First-principles data

Compound, Symmetry, Functional, Remark, Energy of mixing from SiO2 and GeO2 in the C2/c structure [meV/atom]
ordered Si0.5Ge0.5O2, P1, HSE06, doubtful: it includes the strain energy of another functional's geometry, 10.46
ordered Si0.125Ge0.875O2, P1, PBEsol+D3(BJ), doubtful: it includes the strain energy of another functional's geometry, 4.858